First-principles data

Calculations on the gas-phase reaction Mo(CO)5(PMe3) → Mo(CO)5 + PMe3 with a collision-limit estimate on PBE0-D3(BJ) (remark: not checked against measurements) yield a log10 of an upper bound on the high-pressure rate constant in s⁻¹ at 200 °C of -4.2, a log10 of an upper bound on the high-pressure rate constant in s⁻¹ at 300 °C of -0.3 and a log10 of an upper bound on the high-pressure rate constant in s⁻¹ at 400 °C of 2.4.
Calculations on the gas-phase reaction CoCl2(PMe3) → CoCl2 + PMe3 with a collision-limit estimate on ωB97M-V//PBE0-D3(BJ) (remark: not checked against measurements; a ground state's spin is unsure) yield a log10 of an upper bound on the high-pressure rate constant in s⁻¹ at 200 °C of 3.6, a log10 of an upper bound on the high-pressure rate constant in s⁻¹ at 300 °C of 5.9 and a log10 of an upper bound on the high-pressure rate constant in s⁻¹ at 400 °C of 7.5.
Calculations on the gas-phase reaction InMe2(OMe) → InMe2 + OMe with a collision-limit estimate on ωB97M(2)//PBE0-D3(BJ) (remark: not checked against measurements) yield a log10 of an upper bound on the high-pressure rate constant in s⁻¹ at 200 °C of -18.3, a log10 of an upper bound on the high-pressure rate constant in s⁻¹ at 300 °C of -11.9 and a log10 of an upper bound on the high-pressure rate constant in s⁻¹ at 400 °C of -7.3.
With a collision-limit estimate on CCSD(T)//PBE0-D3(BJ), we obtain for the gas-phase reaction WOCl4(NHMe2) → WOCl4 + HNMe2 (remark: not checked against measurements) a log10 of an upper bound on the high-pressure rate constant in s⁻¹ at 200 °C of 6.8, a log10 of an upper bound on the high-pressure rate constant in s⁻¹ at 300 °C of 8.8 and a log10 of an upper bound on the high-pressure rate constant in s⁻¹ at 400 °C of 10.3.